Simulation summary

- orthorhombic C4 Os1 Sc3 [Immm, No. 71]: TASK (remark: not checked against measurements; the lattice has imaginary phonons at 295 K in one or more functionals) ρλ along the a axis at constant λ 30.3 ×10⁻¹⁶ Ω m², ρ₀λ product along b (constant mean free path approximation) 8.55 ×10⁻¹⁶ Ω m², c-axis ρ₀λ figure of merit in the constant-mean-free-path approximation 61.6 ×10⁻¹⁶ Ω m², direction-averaged ρ₀λ product (constant mean free path approximation) 18.1 ×10⁻¹⁶ Ω m²
- adlayer of vtms on Al/Cu-terminated θ-CuAl2(101), 1.41 nm² cell, vtms: vinyltrimethylsilane, SiC5H12: RPBE//rev-vdW-DF2 (remark: not checked against measurements; the surface itself rearranges; a forced packing, past saturation) adsorption energy per adsorbate averaged over the adlayer, 4.3 per square nanometre, negative if bound 1.98 eV
- gaseous TiEt4, name: tetraethyltitanium: G0W0@ωB97X-D3(BJ)//ωB97X-D3(BJ) (remark: not checked against measurements) electron binding energy of occupied level 1, numbered downward from the highest with degenerate levels taken together 8.9 eV, electron binding energy of occupied level 2, numbered downward from the highest with degenerate levels taken together 9.3 eV, electron binding energy of occupied level 3, numbered downward from the highest with degenerate levels taken together 12.3 eV, electron binding energy of occupied level 4, numbered downward from the highest with degenerate levels taken together 12.5 eV, electron binding energy of occupied level 5, numbered downward from the highest with degenerate levels taken together 12.7 eV, electron binding energy of occupied level 6, numbered downward from the highest with degenerate levels taken together 12.9 eV
- amorphous In-Ga-Zn-O (In:Ga:Zn = 3:2:1), Zn atom (bonded to 4 O; 2.87 Å from the defect) at an O vacancy (charge +2; the missing O was bonded to 2 In and 1 Ga; nearest metals Ga at 2.3 Å, In at 2.5 Å, In at 2.6 Å, Zn at 2.9 Å and In at 3.1 Å): HSE06 on r2SCAN geometries (remark: such values missed their lab check; a learned potential made the glass; the sign means little, as η is near 1) ⁶⁷Zn NQCC (C_Q) -9.5 MHz
- clean InP(110), reaction Si2H6(g) → SiH3* + SiH3* (dissociative adsorption; SiH3 goes to the In atom and SiH3 to the P atom) at two top atoms that face each other across a trough (bare In and bare P), 1.47 nm² cell: r2SCAN+rVV10 (remark: not checked against measurements) reactant E_ad (negative for exothermic adsorption) -0.63 eV, energy of reaction from isolated reactants to product -0.64 eV
- pre-reaction complex of the gas-phase ligand exchange HfI4 + In(CH3)3 → Hf(CH3)I3 + In(CH3)2I, singlet: ωB97X-D3(BJ) In–I separation for the bond created by the reaction 2.81 Å, In-I Mayer bond order (bond formed by the reaction) 0.53
- anatase TiO2 [I41/amd, No. 141], iron atom occupying a titanium lattice site, net spin 5 μB at charge -1 and 4 μB at charge -2: r2SCAN meta-GGA (remark: one charge would lose its carrier to a band; depends on the cell's size; this method missed its lab check) trap level E_t − E_v (-/2-) 2.72 eV, trap depth E_c − E_t (-/2-) -0.19 eV
- cubic Al1 As4 In3 [P-43m, No. 215], silver atom occupying an aluminum lattice site, an ordered alloy: DD-RSH-CAM nearest-neighbour Ag–As distance, charge state 0 2.54 Å, magnitude of the Ag displacement from its lattice site for defect charge 0 0.07 Å, nearest-neighbour Ag–As distance, charge state -1 2.56 Å, magnitude of the Ag displacement from its lattice site for defect charge -1 0.01 Å, nearest-neighbour Ag–As distance, charge state -2 2.56 Å, magnitude of the Ag displacement from its lattice site for defect charge -2 0.01 Å
- excess chlorine atom in a-W64B20N16, in one cell, at the highest saddle of the easiest endless path, with nearby atoms W 2.22, W 2.27, W 2.28, W 2.42, W 2.62 Å away, without zero-point energy: r2SCAN meta-GGA (remark: not checked against measurements; a most stable site has a host atom moved to another place, and a lower one may have been missed; for H in metallic glasses such barriers are mostly above the measured ones; a learned potential made the glass) E_a,diff 4.13 eV
- SiHCl(CH3)2 + H2 → SiH2ClCH3 + CH4 TS (protolysis, gas phase), singlet path: ωB97X-D3(BJ) imaginary frequency ν‡ (absolute value) 1276 cm⁻¹, internuclear distance R(Si–H) of the additional bond between the two reactant fragments 1.63 Å, Si-H Mayer bond order (extra bond between the reactants) 0.31, Hirshfeld fragment charge (first reactant) 0.03 e
- cubic Y2O3 [Ia-3], interstitial Ni: HSE06 hybrid DFT (remark: a lower state may be missing; less sure for a partly filled d or f shell; a charge may not be stable; the carriers may be the host's own; the host's gap may be too narrow; this method missed its lab check) trap level E_t − E_v (3+/2+) 0.28 eV, trap depth E_c − E_t (3+/2+) 5.37 eV, trap level E_t − E_v (-/2-) 5.57 eV, trap depth E_c − E_t (-/2-) 0.08 eV
- 4H-SiC [P63mc, No. 186], carbon interstitial complexed with a chlorine atom occupying a carbon lattice site, on the hexagonal site of C, net spin 0 μB at charge +1 and 1 μB at charge 0, in a metastable form at charge +1: HSE06 hybrid DFT (remark: it has rearranged away from the named sites) total mass-weighted distortion ΔQ (+1/0) 0.99 amu^½ Å, maximum displacement of any atom between the q = +1 and q = 0 geometries 0.13 Å
- the aqueous cleavage of the Si-Ge bond of SiH2(GeH3)-GeH3 (a cluster model of SiGe) by HF, 4 further explicit waters, etchant at 1 mol/L, associative path: PBE0-D3(BJ)/SMD//B3LYP-D4 (remark: this method missed its lab check; a structure keeps a stray imaginary mode) ΔG(IM2) relative to isolated reactants (bond cleaved, new group on central atom, T = 25 °C) 101.0 kJ mol⁻¹
- wurtzite Al0.67Sc0.33N(0001) film sandwiched between two Al(111) electrodes under short-circuit boundary conditions, 8 cation planes thick, ordered alloy with zigzag chains of the rarer cation, fcc Al strained to fit the film, abrupt single-domain model, polarized from bottom to top, with one N vacancy in the layer of cation plane 6 from the bottom, one per 55 Å², neutral cell: r2SCAN+rVV10 (remark: not checked against measurements; an electrode reconstructed) ΔE_vac (ref. N2, 0 K, uncorrected) 4.90 eV, ΔN_e (Bader, defect to bottom electrode's own atoms) 0.19, electron donation from the defect to the top electrode (TE) atoms by Bader partitioning 0.12
- amorphous In-Ga-Zn-O (In:Ga:Zn = 1:4:1), O atom (bonded to 3 Ga; 2.81 Å from the defect) at an O vacancy (charge +2; the missing O was bonded to 1 In and 2 Ga; nearest metals Ga at 2.1 Å, In at 2.1 Å, Ga at 2.6 Å, Ga at 3.0 Å and In at 3.5 Å): r2SCAN meta-GGA (remark: such values missed their lab check; a learned potential made the glass) nuclear quadrupole coupling constant C_Q of ¹⁷O 4.85 MHz, electric field gradient asymmetry parameter 0.43
- Hf[N(CH3)2]4 on pristine Ni(100), coverage 1.04 per nm², intact: vdW-DF2 shortest bond length between an Hf atom of the adsorbate and an Ni atom of the surface 2.74 Å